DFT results

| Crystal | Case | Theory | Remark | Result | measured |
|---|---|---|---|---|---|
| Pb on ZnO(000-1) | - | r2SCAN with HSE06 band edges | this method failed its lab check | ΦBn 0.30 eV; ΦBp 2.20 eV | - |
| Ag(110)/GaAs(110) interface | - | r2SCAN | an idealized interface; this method failed its lab check on Si and Ge | n-type Schottky barrier height 0.58 eV; p-type Schottky barrier height 0.38 eV | - |
| In_Si substitutional impurity at the TiN(001)∥Si(001) interface | 2D concentration of 1.35×10¹⁴ atoms per cm² | HSE06 | an idealized interface; the same calculation in r2SCAN failed its lab check | n-type Schottky barrier height 0.81 eV; p-type Schottky barrier height 0.34 eV | - |
| single-layer WSe₂ on a Tl(101̄0) electrode | - | r2SCAN+rVV10 with HSE06 band edges | this method failed a lab check: a barrier's change between two contacts, against spectra | ΦBn 0.48 eV; ΦBp 1.269 eV | - |
| NiSi₂ contact to Si(110), with Te segregation | - | r2SCAN with HSE06 band edges | this method failed its lab check | ΦBn 0.27 eV; ΦBp 0.85 eV | - |
| film of Cu(111) on KBr(110) | - | r2SCAN+rVV10 with HSE06 band edges | - | ΦBn 2.35 eV | - |
| Pnma CoB(210) on F-43m BN(100) | - | r2SCAN+rVV10 with HSE06 band edges | this method failed a lab check: a barrier's change between two metals on one substrate | ΦBn 3.88 eV; ΦBp 1.92 eV | - |
| Al contact to Si(001) | - | r2SCAN with HSE06 band edges | this method failed a lab check: a barrier's change between two contacts on one III–V crystal; this method failed a lab check: a barrier's change between two nitrides or other such compounds on Si or Ge | ΦBn 0.57 eV; ΦBp 0.55 eV | Al on Si: Schottky barrier for electrons 0.72 eV (typical value, n-type), Schottky barrier for holes 0.58 eV (thick diode, I-V) |
| Eu contact to InGaAs₂(001) | - | r2SCAN with HSE06 band edges | this method failed a lab check: a barrier's change between two contacts on one III–V crystal; this method failed a lab check: a barrier's change between two nitrides or other such compounds on Si or Ge | ΦBn -0.48 eV; ΦBp 1.00 eV | - |
| Pnma MoGe2(101) on Fd-3m Gd2Ti2O7(110) | - | r2SCAN+rVV10 with HSE06 band edges | this method failed a lab check: a barrier's change between two metals on one substrate; 4f levels left out | ΦBn 0.96 eV; ΦBp 3.53 eV | - |
| NbCr₂ contact to InGaP₂(110) | - | r2SCAN with HSE06 band edges | this method failed its lab check | ΦBn 0.90 eV; ΦBp 0.84 eV | - |
| film of CuPd(110) on Y₂O₃(110) | - | r2SCAN+rVV10 with HSE06 band edges | - | ΦBn 2.83 eV | - |
| Pt(111) on ZrO2(100) (polar orthorhombic hafnia structure) | - | r2SCAN+rVV10 with HSE06 band edges | - | ΦBn 2.03 eV | - |
| RuAl(110) on top of hexagonal CuI(101̄0) | - | r2SCAN+rVV10 with HSE06 band edges | this method failed a lab check: a barrier's change between two metals on one substrate | ΦBn 2.07 eV; ΦBp 0.52 eV | - |
| PtBi on 4H-SiC(0001) | - | r2SCAN with HSE06 band edges | this method failed its lab check | ΦBn 1.68 eV; ΦBp 1.46 eV | - |
| Ir on 3C-SiC(001) | - | r2SCAN with HSE06 band edges | this method failed its lab check | ΦBn 0.89 eV; ΦBp 1.33 eV | Ir on SiC (4H): Schottky barrier for electrons 1.46 eV (298 K, as-deposited contact, zero-bias apparent barrier, I-V) |
| CoSi₂(111) on top of HfSiO₄(101) | - | r2SCAN+rVV10 with HSE06 band edges | this method failed a lab check: a barrier's change between two metals on one substrate | ΦBn 3.87 eV; ΦBp 3.42 eV | - |
| WIr on diamond(111) | - | r2SCAN with HSE06 band edges | this method failed its lab check | ΦBn 4.69 eV; ΦBp 0.61 eV | - |
| PtIn₂(110) on top of BeSe(110) | - | r2SCAN+rVV10 with HSE06 band edges | this method failed a lab check: a barrier's change between two metals on one substrate | ΦBn 1.33 eV; ΦBp 2.01 eV | - |
| PdCu₃ contact to 3C-SiC(001) | - | r2SCAN with HSE06 band edges | this method failed its lab check | ΦBn 0.68 eV; ΦBp 1.55 eV | - |
| GdSi contact to CdZnTe₂(110) | - | r2SCAN with HSE06 band edges | this method failed a lab check: a barrier's change between two contacts on one III–V crystal; this method failed a lab check: a barrier's change between two nitrides or other such compounds on Si or Ge; 4f levels left out | ΦBn 0.19 eV; ΦBp 1.29 eV | - |
| film of In(101) on YTaO₄(010) | - | r2SCAN+rVV10 with HSE06 band edges | - | ΦBn 1.13 eV | - |
| TiNi on InGaAs2(110) | - | r2SCAN with HSE06 band edges | this method failed its lab check | ΦBn -0.27 eV; ΦBp 0.79 eV | - |
| WN(101̄0) on top of BaZrN₂(001) | - | r2SCAN+rVV10 with HSE06 band edges | this method failed a lab check: a barrier's change between two metals on one substrate | ΦBn 1.67 eV; ΦBp 0.32 eV | - |
| C₄₉-TiSi₂ contact to Si(111), with S segregation | - | r2SCAN with HSE06 band edges | this method failed its lab check | ΦBn 0.45 eV; ΦBp 0.67 eV | - |
| Ir2P on AlGaN2(000-1) | - | r2SCAN with HSE06 band edges | this method failed its lab check | ΦBn 1.53 eV; ΦBp 2.66 eV | - |
| Nb(110) on top of Ag₃AsS₃(112̄0) | - | r2SCAN+rVV10 with HSE06 band edges | this method failed a lab check: a barrier's change between two metals on one substrate | ΦBn 1.55 eV; ΦBp 0.22 eV | - |
| film of Ir(111) on V₂O₅(001) | - | r2SCAN+rVV10 with HSE06 band edges | - | ΦBn 0.51 eV | - |
| Zn on AlGaAs2(001) | - | r2SCAN with HSE06 band edges | this method failed a lab check: a barrier's change between two contacts on one III–V crystal; this method failed a lab check: a barrier's change between two nitrides or other such compounds on Si or Ge | ΦBn 1.13 eV; ΦBp 0.61 eV | - |
| TaV₂ contact to ZnTe(001) | - | r2SCAN with HSE06 band edges | this method failed its lab check | ΦBn 1.59 eV; ΦBp 0.37 eV | - |
| VPt₂ contact to c-BN(001) | - | r2SCAN with HSE06 band edges | this method failed its lab check | ΦBn 3.42 eV; ΦBp 2.36 eV | - |
| Fm-3m Pd(110) on F-43m BP(110) | - | r2SCAN+rVV10 with HSE06 band edges | this method failed a lab check: a barrier's change between two metals on one substrate | ΦBn 1.29 eV; ΦBp 0.66 eV | - |